Simulation summary

P21/c Hf0.5Zr0.5O2 with 12.5% of the cations replaced by In and 12.5% by Nb (stress-free, one quasi-random Hf12Zr12In4Nb4O64 cell) was studied in r²SCAN+rVV10, where its average Bader charge of In equals 2.03 e, its average Bader charge of Hf equals 2.72 e, its average Bader charge of Zr equals 2.68 e, its average Bader charge of Nb equals 2.88 e and its average Bader charge of O equals -1.32 e.
The etch step *Zr + *OH + HBr(g) → *Zr-Br + H2O(g) (HBr turning OH into H2O; once the site has reacted with 1 HBr) on bare monoclinic ZrO2(-111) (1.33 nm² cell) was studied in r²SCAN+rVV10 (remark: not checked against measurements), where its reactant adsorption energy before reaction (negative means binding) equals -0.44 eV, its energy of the separated products relative to the separated reactants equals -0.33 eV, its reaction energy to the adsorbed products, referenced to the separated reactants, excluding desorption equals -0.87 eV and its product desorption energy equals 0.54 eV.
intermediate 2 of the aqueous Ga(OH)2(H2O)-PH2 + HF reaction (Ga-P bond breaking, cluster model of GaP) (4 further explicit waters, etchant at 1 mol/L, a path on which the metal first binds the new group; at this point: with the bond whole and a new group other than water on the metal) was studied in ωB97M-V/SMD//B3LYP-D4, where its bond order (Wiberg) of the Ga–P linkage to the departing fragment equals 0.42, its net atomic charge of the gallium centre from intrinsic atomic orbitals equals 1.26 e, its charge of the departing P atom in the intrinsic atomic orbital basis equals 0.22 e and its Ga-F WBO (newly formed bond) equals 0.53.
The reaction N-H* + Mo(NtBu)2(NMe2)2 → N-Mo(NtBu)2(NMe2)* + HNMe2 (first ligand exchange) on β-Si3N4(0001) terminated with 6.0 NH2 and 6.0 NH groups per nm² (1.50 nm² cell) was studied in HSE06-D3(BJ)//r²SCAN+rVV10 (remark: not checked against measurements), where its reactant adsorption energy (negative if bound) equals -0.86 eV, its reaction energy with both reactants and products at infinite separation equals -0.88 eV and its reaction energy to the adsorbed product state, referenced to the separated reactants, before desorption equals -0.57 eV.
Nb on Mo's site next to interstitial H in 2H-MoS2 (space group P63/mmc) (2H polytype, at the measured lattice, charge 0, Cs symmetry, local vibrational mode: the 3rd highest of 3, a bend or wag of H across its bond to S) was studied in RPBE (remark: the structure may be metastable in r2SCAN; may lie within the host's longitudinal optical band), where its mode frequency (harmonic) equals 462 cm^-1.
Within scalar-relativistic r²SCAN, the As–Re pair (neutral atoms, isolated) (lowest electronic state found) is found to have an E(HOMO) at a distance of 1.4 Å of -4.90 eV, an E(HOMO) at a distance of 1.5 Å of -5.25 eV, an E(HOMO) at a distance of 1.6 Å of -5.36 eV, an E(HOMO) at a distance of 1.8 Å of -5.39 eV, an E(HOMO) at a distance of 2 Å of -4.60 eV and an E(HOMO) at a distance of 2.2 Å of -4.55 eV.
isolated nickel atom on a free-standing hexagonal BN monolayer with a single boron vacancy was studied in HSE06+rVV10 on r²SCAN+rVV10 geometries (remark: the same calculation in r2SCAN+rVV10 missed its lab check), where its binding energy at the most stable site, relative to the free atom (positive = bound) equals 7.56 eV, its saddle-point energy for passing through, measured from the free-atom limit equals -6.71 eV, its ΔE_min (ref. adatom on pristine sheet) equals -7.33 eV and its energy change from an adatom on the pristine sheet to the transition state for crossing the sheet equals -6.48 eV.
an α-In2Se3-type monolayer of Ga2Se3 in its polar form (the polar form is taken with its fourfold metal below and sixfold above, doped by two symmetric gates, carriers at 300 K, atoms held fixed) was studied in PBEsol with spin-orbit coupling (remark: not checked against measurements; rough if the carriers fill a light pocket), where its EF − E_VBM at a hole doping of 10×10¹³ cm⁻² equals -65 meV, its EF − E_VBM at a hole doping of 3×10¹³ cm⁻² equals -4 meV, its EF − E_VBM at a hole doping of 1×10¹³ cm⁻² equals 33 meV, its μ − E_CBM at an areal electron density of 1×10¹³ cm⁻² equals 80 meV and its μ − E_CBM at an areal electron density of 3×10¹³ cm⁻² equals 139 meV.
Within r²SCAN, brittle cleavage along a (111) sheet of Be solutes occupying Si lattice sites in elemental silicon (space group Fd-3m) (1.95 Be per nm² or 1 per 4 primitive cells of the plane, neutral cell, cut between atomic planes 2.36 Å apart) is found to have a largest magnetic moment on any atom after rigid separation by 1.4 Å of 0.18 μ_B, a largest magnetic moment on any atom after rigid separation by 2.2 Å of 0.24 μ_B and a maximum local magnetic moment at large rigid separation of 0.26 μ_B.
Ta on Ba's site in tetragonal BaTiO3 (space group P4mm) (with the pure elements as reservoirs) was studied in HSE06 (remark: the perfect host is probably unstable at 0 K; a hybrid suits this metal reservoir poorly; not checked against measurements), where its defect formation enthalpy with the Fermi energy at midgap equals -0.20 eV, its equilibrium charge state for a mid-gap Fermi level equals 3 e, its E_f(q = +3, EF = E_VBM) equals -5.25 eV and its E_f(q = +2, EF = E_VBM) equals -2.19 eV.
Within r²SCAN+rVV10, wurtzite AlN with Sc on 41.7% of the cation sites ((0001) film at +1% biaxial strain, one quasi-random Al28Sc20N48 cell, single domain) (remark: not checked against measurements) is found to have an elastic tensor component C11 of 293 GPa, an elastic tensor component C12 of 152 GPa, an elastic tensor component C13 of 138 GPa, an elastic tensor component C33 of 144 GPa and an elastic tensor component C44 of 112 GPa.
C-doped InP (F-43m, 7.3×10²⁰ cm⁻³, 3.7% of P sites substituted) (periodic array of neutral dopants, at the undoped r2SCAN+rVV10 lattice, no spin-orbit coupling) was studied in TASK on r²SCAN geometries (remark: not checked against measurements), where its Fermi-surface band velocity as a fraction of the undoped band's, corrected for folding by the dopant superlattice equals 0.97, its spectral weight of the band crossing EF after unfolding equals 98 %, its C character of the band at the Fermi surface equals 3.5 % and its Fermi-surface band character from the original atom on the dopant site, before substitution equals 2.8 %.
Within r²SCAN+rVV10, initially unpassivated aluminum (110) surface with sulfur adsorbed to an areal density of 8.9 atoms/nm² (0.90 nm² cell) (remark: a rebuilt layer, which a real surface needn't reach; from a provisional projection) is found to have an average back-bond ICOHP to Al before surface modification (bonds that stay intact, surface Al that receives 3 added S) of -2.18 eV and an avg. ICOHP (Al–Al back bonds, intact), after modification, surface Al bound to 3 added S of -1.54 eV.
O at the Σ17 (410)[001] symmetric tilt grain boundary in fcc Cu (interstitial, 1.26 solute atoms per nm²) was studied in r²SCAN + Landauer transport (remark: this method missed its lab check on pure metals' clean boundaries; may not be converged), where its ΔγGB (specific resistance change from the clean GB) equals 0.138 fΩ m², its areal resistance equals 0.267 fΩ m², its average reflection probability R equals 23.2 % and its Landauer conductance per unit area equals 0.8711 ×10¹⁵ S/m².
Within ωB97M-V/SMD//B3LYP-D4, the first transition state in the aqueous cleavage of the Si-Si bond of SiH3-SiH3 (a cluster model of silicon) by HO2⁻ (keeping its O-O bond) (3 further explicit waters, etchant at 1 mol/L, associative path; at this point: Si-O forms) is found to have a WBI of the Si–Si bond to the leaving group of 0.99, a net atomic charge of the silicon centre from intrinsic atomic orbitals of 0.46 e, a charge of the departing Si atom in the intrinsic atomic orbital basis of 0.36 e and a Wiberg bond index of the forming Si–O bond of 0.21.
Within r²SCAN-D4//ωB97X-D3(BJ), gaseous MoO⁺ (quartet, cation of: molybdenum monoxide) (remark: a ground state's spin is unsure) is found to have a change in electronic energy from quartet to doublet of 0.31 eV.
The etch step *TiF2 + HCl(g) → *TiF2-Cl + H (on 1 O) (HCl splitting its H-Cl bond) on fluorinated (110) surface of rutile TiO2 carrying 5.2 F/nm² in terminal positions and 5.2 F/nm² in bridging positions (at a site where one Ti atom starts bonded to O at 1.86, O at 1.90, O at 1.90, O at 2.02, F at 1.97, F at 1.97 Å, 1.15 nm² cell) was studied in transition-state theory on HSE06-D3(BJ)//r²SCAN+rVV10 (remark: not checked against measurements; a lower path may exist; a surface atom is also pulled from its site; sensitive to the slab's thickness; the surface is metastable, as it has a lower form), where its lg(r/s⁻¹) per free surface site at 25 °C, starting from the gas at a pressure of 1 Torr equals -18.8, its lg(r/s⁻¹) per free surface site at 250 °C, starting from the gas at a pressure of 1 Torr equals -9.9, its lg(r/s⁻¹) per free surface site at 600 °C, starting from the gas at a pressure of 1 Torr equals -5.1, its log10 k (k in s⁻¹) at 25 °C, starting from the adsorbed state equals -13.6 and its log10 k (k in s⁻¹) at 250 °C, starting from the adsorbed state equals -3.2.
Within rev-vdW-DF2, the transition state of oxygen in-diffusion at the Al–Ir-terminated IrAl(110) surface (2.0 O atoms/nm², between its most stable site up to 2.15 Å deep and that 2.15 to 4.3 Å deep) (remark: a whole plane shifted sideways, so it may depend on the slab's size) is found to have a frequency ν of the softer of the two O vibrations perpendicular to the diffusion path, host held fixed of 468 cm^-1 and an O vibrational frequency (higher of two transverse modes, frozen lattice) of 725 cm^-1.
Within CCSD(T)//ωB97X-D3(BJ), the gas-phase dipolar dissociation e⁻ + IrH → Ir⁺ + H⁻ + e⁻ (remark: not checked against measurements; includes a large, rough spin-orbit shift; a ground state's spin is unsure) is found to have a reaction threshold energy from thermochemistry at 0 K of 11.01 eV.
One CH4 molecule in amorphous SiOCN with 11% H (modelled as Si40O40N18C10H14) was studied in transition-state theory on r²SCAN+rVV10 (remark: not checked against measurements; the glass is a bond-switching model; may hold only below about 10^5 Pa; uncertain by an order of magnitude or more; a real film may be far more permeable), where its log10 of the permeability coefficient in mol/(m·s·Pa) at infinite dilution and 25 °C, median over 5 simulation cells equals -38.1.
The Lomer dislocation in aluminium antimonide (space group F-43m) (Burgers vector 1/2⟨110⟩, line along ⟨110⟩, glide plane (001), core structure: 5/7 ring, dipole array with cores 22 Å apart) was studied in r²SCAN (remark: not checked against measurements; the crystal between the cell's cores is strongly sheared), where its θ_min at the Al core equals 97 deg, its widest bond angle at the aluminum core equals 133 deg, its min. ΔV_Voronoi/V_bulk, Al core equals -10.5 % and its maximum change in atomic Voronoi volume relative to bulk at the Al core equals 21.3 %.
Within r²SCAN+rVV10, the reaction H2 → H* + H* (dissociative adsorption) on pristine Mo(110) surface (1.12 nm² cell) is found to have a q_Bader of the reacting Mo atom at the TS of 0.15 e.
Within RPBE//r²SCAN+rVV10, the etch step (*O)3Si(OH) + SF4(g) → (*O)3SiF + SF3(OH)(g) (SF4 replacing OH) on hydroxylated α-cristobalite SiO2(101) with 4.9 single silanols per nm² (1.63 nm² cell) (remark: r2SCAN+rVV10 missed its lab check on barriers) is found to have an activation barrier relative to the adsorbed state of 1.01 eV, a transition-state energy vs. reactants at infinite separation of 1.06 eV, an activation energy of the reverse reaction, measured from the adsorbed products of 1.21 eV and a max_(i<j) (Ej − Ei) along the reaction path, including desorption of 1.14 eV.
Within r²SCAN+rVV10, a freestanding (101)-oriented tetragonal ZrO2 (P42/nmc) thin film with a thickness of 6 cation layers (indexed on a 3.6 × 3.6 × 5.2 Å cell, bare, doped with 1 Si for Zr per 45 Å² cell, dopants in the middle layers) (remark: not checked against measurements) is found to have an average effective coordination number of Si of 4.0, an average nearest-neighbor bond length of Si of 1.687 Å, an average Bader charge of Si of 3.20 e and a bond-vector change averaged over bonds far from the dopants of 0.11 Å.